First-principles data

Within transition-state theory on optB88-vdW//r2SCAN+rVV10, the reaction O-H* + Hf(MeCp)2Me(OMe) → O-Hf(MeCp)2Me* + MeOH (Hf(MeCp)2Me(OMe) = methoxo(methyl)bis(methylcyclopentadienyl)hafnium) at a full inhibitor layer of (dimethylamino)trimethylsilane (bound by SiMe3(NMe2) + H* → SiC3H9* + C2H7N; 2.8 per nm²), less one molecule per cell, on amorphous SiO2 with 4.1 OH per nm² (1.45 nm² cell, gas at 10 Pa) (remark: not checked against measurements; one patch of a glass that a learned potential made; the separated products may be too high; the slab has a lower form; with estimated vibrations) is found to have a Arrhenius activation energy of desorption of the gaseous product (250 °C) of 0.58 eV and a log10 of the rate constant of desorption of the gaseous product in s⁻¹ (250 °C) of 11.2.